Computed values

* Zr2CN (R-3m), (11-20) surface, 9.8 Å film: PBE work function 2.7 eV
* (100) CrFe4 surface (C2/m, #12), 11.4-Å-thick slab: PBE (remark: doubtful) work function 3.7 eV
* (110) AlCo2Nb surface (P4/mmm, #123), 3.9-Å-thick slab: r2SCAN work function 4.2 eV
* AlCu (R-3m), (11-20) surface, 7.0 Å film: PBE work function 4.4 eV
* (10-11) CoFe4 surface (R-3m, #166), 4.2-Å-thick slab: PBE (remark: doubtful) work function 4.8 eV
* (0001) trigonal Te surface (P3_121, #152), 8.0-Å-thick slab: PBE work function 4.6 eV [measured: Te (A8, P3121): work function = 4.76 eV (photoelectric)]
* 1T-Se2Ti (P-3m1, #164), two-dimensional (2D) nanosheet, 3-layer: LDA work function 5.5 eV
* L12 Pd3Sn (Pm-3m), (111) surface, 6.9 Å film: PBE work function 4.7 eV
* ordered Mg0.75Cd0.25, (111)-oriented slab, thickness t ≈ 8 Å: revPBE work function 3.3 eV
* HfZr2N3 (Immm), (010) surface, 6.8 Å film: r2SCAN work function 2.0 eV
* ClCuFH (R3m, #160), two-dimensional (2D) nanosheet, 2-layer: r²SCAN+D3(BJ)-ATM (remark: doubtful) work function 9.2 eV
* (11-20) C3NTi4 surface (R-3m, #166), 7.6-Å-thick slab: PBEsol work function 3.9 eV